* PdNi2InSb [P3m1], neutral Ni-on-Pd antisite, 30-atom cell: DFT-PBEsol density of states N(E) averaged over approximately EF ± 0.4 eV 0.539 states/eV per atom
* Pt₁₂Pd₃Ga [P4/mmm], neutral Pd-on-Pt antisite (site 4 of 5), 32-atom cell: optB88-vdW density of states N(E) averaged over approximately EF ± 0.4 eV 1.269 states/eV per atom
* NiAs-type AlAs [P63/mmc], Na substituting for Al, 1 in 18: DFT-r2SCAN density of states N(E) averaged over approximately EF ± 0.4 eV 0.304 states/eV per atom
* CaAg₂ZnF₈ [C2/m]: r2SCAN+D3(BJ) density of states N(E) averaged over approximately EF ± 0.4 eV 0.408 states/eV per atom
* Mg12PtIn3 [P4/mmm], Sn substituting for In (site 2 of 2), 1 in 6: AM05 density of states N(E) averaged over approximately EF ± 0.4 eV 0.404 states/eV per atom
* Ti₂TlC [P6₃/mmc], substitutional Si impurity at the C site, 1 in 8: SG4 density of states N(E) averaged over approximately EF ± 0.4 eV 0.419 states/eV per atom
* USbBi [P4/nmm], substitutional Pb impurity at the Sb site, 1 in 8: BEEF-vdW density of states N(E) averaged over approximately EF ± 0.4 eV 1.960 states/eV per atom, net spin magnetization integrated over the cell 0.048 μ_B, highest spin magnetic moment among all atomic sites 2.298 μ_B
* ZrRu6P4 [P-6m2], neutral Ru vacancy (11-fold site), 33-atom cell: DFT-HSE06 density of states N(E) averaged over approximately EF ± 0.4 eV 0.285 states/eV per atom
* Ru₃PtNi₃Ge₄ [P3m1], neutral O interstitial, 33-atom cell: DFT (LDA) density of states N(E) averaged over approximately EF ± 0.4 eV 0.678 states/eV per atom
* CoCu6 [R-3m]: AM05 density of states N(E) averaged over approximately EF ± 0.4 eV 0.512 states/eV per atom, DOS spin polarization near EF -36.88 %, highest spin magnetic moment among all atomic sites 1.482 μ_B
* Sc₆Sb₅Se [C2/m]: DFT-HSE06 density of states N(E) averaged over approximately EF ± 0.4 eV 0.202 states/eV per atom
* Sc₆PtBi₂ [P31m], neutral Pt self-interstitial, 27-atom cell: MS-PBEl density of states N(E) averaged over approximately EF ± 0.4 eV 0.920 states/eV per atom
* TiS₂, substitutional Ta impurity at the Ti site in a sheet, 25% Ta: DFT-PBEsol density of states N(E) averaged over approximately EF ± 0.4 eV 0.382 states/eV per atom
* Ti₆AlSn [P3̄m1]: r2SCAN+rVV10 density of states N(E) averaged over approximately EF ± 0.4 eV 0.972 states/eV per atom
* W₂Si [P3̄1m]: DFT-PBEsol density of states N(E) averaged over approximately EF ± 0.4 eV 0.462 states/eV per atom
* Ta4CuTe4Se4 [F-43m], neutral Se vacancy, 52-atom cell: DFT-r2SCAN density of states N(E) averaged over approximately EF ± 0.4 eV 0.625 states/eV per atom
* CaZnSi [P6₃/mmc], substitutional Li impurity at the Zn site, 1 in 8: DFT-HSE06 density of states N(E) averaged over approximately EF ± 0.4 eV 0.178 states/eV per atom
* L12 MnPt₃ [Pm3̄m], substitutional Ni impurity at the Mn site, 1 in 8: OFR2 density of states N(E) averaged over approximately EF ± 0.4 eV 0.890 states/eV per atom, highest spin magnetic moment among all atomic sites 3.833 μ_B
* Zr₅In₃ [Cmmm]: mBEEF density of states N(E) averaged over approximately EF ± 0.4 eV 0.922 states/eV per atom
* YTaGe [I4/mmm]: DFT-HSE06 density of states N(E) averaged over approximately EF ± 0.4 eV 0.672 states/eV per atom
* SrZrCu₁₀ [Pmmm], neutral H interstitial, 24-atom cell: BEEF-vdW density of states N(E) averaged over approximately EF ± 0.4 eV 0.491 states/eV per atom
* NbWS₄ [R3m], substitutional As impurity at the S site (site 3 of 8), 1 in 24: r2SCAN-L density of states N(E) averaged over approximately EF ± 0.4 eV 0.394 states/eV per atom
* TiMnFe4 [F-43m], Sc substituting for Ti, 1 in 4: r2SCAN+rVV10 (remark: doubtful) density of states N(E) averaged over approximately EF ± 0.4 eV 0.769 states/eV per atom, DOS spin polarization near EF -10.16 %, net spin magnetization integrated over the cell 44.78 μ_B, highest spin magnetic moment among all atomic sites 3.621 μ_B
* ZrMo₂VS₈ [Imm2], substitutional W impurity at the Mo site, 1 in 4: DFT-PBEsol density of states N(E) averaged over approximately EF ± 0.4 eV 0.270 states/eV per atom, DOS spin polarization near EF 32.67 %, net spin magnetization integrated over the cell 2.275 μ_B, highest spin magnetic moment among all atomic sites 1.087 μ_B